DFT results

Mo₃WS₈ (Imm2), (010) biaxial strain, ε = -2% by rev-vdW-DF2 → E(ε) − E(0) 13.33 meV atom⁻¹, average in-plane stress (tensile positive) -5.956 GPa
GeSe2 (I-42d), +4.5% uniaxial strain along [001] by DFT-PBE → E(ε) − E(0) 2.641 meV atom⁻¹, longitudinal stress in uniaxial tension (+) or compression (−) 0.633 GPa
TiSiO₄ (P2), [010] axis strained uniaxially by +0.8% by SevenNet-l3i5+D3(BJ) (machine-learned potential) → E(ε) − E(0) 0.117 meV atom⁻¹, longitudinal stress in uniaxial tension (+) or compression (−) 0.287 GPa
PtNi₃Ge₄ (Pmc2₁), +4.5% strain along [100], no Poisson relaxation by SevenNet-0 (machine-learned potential) → E(ε) − E(0) 13.51 meV atom⁻¹, longitudinal stress in uniaxial tension (+) or compression (−) 6.561 GPa
Fe₃CoNi₂ (C2/m), (001) biaxial strain, ε = +3% by EAM (force field) → E(ε) − E(0) -1.062 meV atom⁻¹, average in-plane stress (tensile positive) -1.899 GPa
GaAlP₂ (P4̄m2), +1.6% strain along [100], no Poisson relaxation by SevenNet-0 (machine-learned potential) → E(ε) − E(0) 2.024 meV atom⁻¹, longitudinal stress in uniaxial tension (+) or compression (−) 1.941 GPa
Ba₂SrTi₃O₉ (P4/mmm), +1% strain along [001], no Poisson relaxation by DFT-PBE → E(ε) − E(0) 1.123 meV atom⁻¹, longitudinal stress in uniaxial tension (+) or compression (−) 2.752 GPa
Sc₂InAl₂N₅ (I4/mmm), +2% strain along [001], no Poisson relaxation by MACE-MPA-0+D3(BJ) (machine-learned potential) → E(ε) − E(0) 4.564 meV atom⁻¹, longitudinal stress in uniaxial tension (+) or compression (−) 6.412 GPa
KLaO₂ (R3̄m), (101̄0) biaxial strain, ε = +3.6% by DFT-PBE → E(ε) − E(0) 18.51 meV atom⁻¹, average in-plane stress (tensile positive) 4.075 GPa
ZrSi₅N₈ (Pm), (100) biaxial strain, ε = -2.4% by CHGNet 0.3.0 (machine-learned potential) → E(ε) − E(0) 9.160 meV atom⁻¹, average in-plane stress (tensile positive) -5.617 GPa
SnSSe (C2/m), [010] axis strained uniaxially by +1% by r2SCAN+rVV10 (remark: doubtful: it includes the strain energy of another functional's geometry) → E(ε) − E(0) 1.388 meV atom⁻¹
Al3GaN4 (P3m1), +4.5% shear strain between [1-100] and [0001] by PET-MAD-S 1.6+D3(BJ) (machine-learned potential) → E(ε) − E(0) 7.482 meV atom⁻¹, tangential stress 5.018 GPa
GeSi₉ (R3m), (0001) biaxial strain, ε = +1.5% by SevenNet-0 (machine-learned potential) → E(ε) − E(0) 4.922 meV atom⁻¹, average in-plane stress (tensile positive) 2.483 GPa
stannite Cu₂HgGeS₄, (001) biaxial strain, ε = -2% by DFT-r2SCAN → E(ε) − E(0) 4.576 meV atom⁻¹, average in-plane stress (tensile positive) -1.778 GPa
wurtzite AlP, +3.38% [112̄0]/[0001] shear strain by AM05 → E(ε) − E(0) 2.678 meV atom⁻¹, tangential stress 1.234 GPa
ScHfFe4 (F-43m), +3% biaxial strain in the (110) plane, other dimensions held by DFT-PBEsol (remark: doubtful) → E(ε) − E(0) 26.10 meV atom⁻¹